DFT results

PdPtGe [P31m], Al substituting for Ge (next to 6 Pd and 3 Pt), 1 in 9; PET-OMat-S (machine-learned potential); substitutional energy: -0.98 eV
Ge4NiPt3Ti4 [#160], neutral titanium vacancy (site 3 of 4), supercell size: 36 atoms, reference: pure elements; HSE06; E_f: 4.80 eV
ordered PtSSe0.75Te0.25 [#6]; r2SCAN+D3(BJ)-ATM; DOS within ~0.4 eV of E_F: 0.166 states/eV per atom
Sn2PbGe2STe4 [P1]; PET-MAD-S 1.6 (machine-learned potential); Voigt–Reuss–Hill shear modulus: 15.17 GPa; E_Hill: 37.39 GPa; maximum zone-centre vibrational frequency of the computational cell: 267.2 cm-1; mixing energy relative to Sn2Ge3STe4 and Sn2Pb3STe4 in the Cm structure: 0.287 meV per atom; ν_H: 0.232; v_L (polycrystal): 2.683 km s⁻¹
In3N7Sc4 [#44], neutral nitrogen vacancy (site 1 of 7), 28-site supercell; r2SCAN; calculated largest gap near E_F: 0.823 eV; calculated energy of the lowest unoccupied state relative to the highest occupied state: 0.000 eV
ordered Mg0.25Cd0.5Zn0.25Se [#111], neutral magnesium-on-zinc antisite, supercell size: 32 atoms, reference: pure elements; WC (remark: doubtful: it includes the strain energy of another functional's geometry); E_f: -1.41 eV
AsNa2Tl [#11], (010) surface, 11.3 Å thick; optB86b-vdW; conduction band minimum below the vacuum level: 3.06 eV
GeLa6S2Te3 [#12], (010) surface, 12.9 Å thick; HSE06 (remark: doubtful: it includes the strain energy of another functional's geometry); surface energy per unit area: 0.78 J m⁻²
Br2Cr [#136], (001) surface, 3.7 Å thick; HSE06; magnetization M: 1.33 μ_B/atom
Mg4Pd5Sn6 [#8], lead on the magnesium site (site 3 of 4), 1-in-12 replacement; r2SCAN; unit cell dimension a: 7.781 Å; b: 4.489 Å; lattice parameter c: 18.52 Å; mean distance between the dopant and its 4 nearest neighbours: 2.767 Å; ΔV_atom/V_atom: 0.980 %
LuCo2Ge2 [I4/mmm], (100) surface, 7.7 Å film; HISS; calculated E_g: 0.00 eV
GaAl4P4As [Cm], (010) surface, 5.8 Å film; r2SCAN; IP: 5.73 eV
AuCuSn2 [P-3m1], neutral Cu vacancy (next to 1 Au, 1 Cu and 6 Sn), 36-atom cell; HSE06; DOS within ~0.4 eV of E_F: 0.298 states/eV per atom
InIr4Se8 [#119], neutral indium-on-selenium antisite (3-fold site), 26-site supercell; r2SCAN; average outward displacement of the defect's nearest neighbors: -0.117 Å; largest displacement magnitude among host-lattice atoms: 0.184 Å
BCaN3Sr2 [#123]; PET-OMat-S (machine-learned potential); incompressibility: 69 GPa
F6SrTi [#166], (11-20) surface, 7.2 Å thick; HISS; conduction band minimum below the vacuum level: 3.93 eV
ordered TiV4Ge0.5Si2.5 [#1], neutral titanium-on-vanadium antisite (site 4 of 4), 32-site supercell; PBEsol (remark: doubtful: it relaxed to a cell whose proportions differ from the given one's by over 8%); DOS within ~0.4 eV of E_F: 0.806 states/eV per atom
AlTaTiW [#216]; rMS-RPBEl; mean Fermi velocity ⟨v_F⟩: 1.993 10⁵ m/s
AgH4Tl3 [#44]; HSE06; calculated E_g: 0.62 eV
Sc3Se2Si [#15]; PBEsol; mean atomic volume: 19.7 Å³/atom
AsPtSr [#187], (11-20) surface, 8.5 Å thick; r2SCAN; E_vac − E_F: 3.59 eV
BaBiCu [#109], (110) surface, 10.0 Å thick; r2SCAN+SOC (remark: doubtful: it includes the strain energy of another functional's geometry); surface energy per unit area: 0.51 J m⁻²
Al3Ti [#139]; PBEsol+DMFT; maximum long-time d-shell magnetic moment in the paramagnetic phase: 0.127 Bohr magnetons; largest instantaneous d-electron local moment: 1.668 Bohr magnetons
MgO3Si [#44], neutral magnesium-on-silicon antisite (site 1 of 2), supercell size: 30 atoms, reference: pure elements; LDA (remark: doubtful: it includes the strain energy of another functional's geometry); E_f: 5.33 eV